Simulation summary

We ran DFT-r2SCAN on Mg4AgIn2 in Cmmm and found that its width of hyperbolic range is 0.00 eV and its mean interband ε2 from 800 to 2500 nm is 48.

When Zn2In3Ga4 in C2/m is calculated with DFT-r2SCAN, the width of hyperbolic range is 0.00 eV and the mean interband ε2 from 800 to 2500 nm is 97.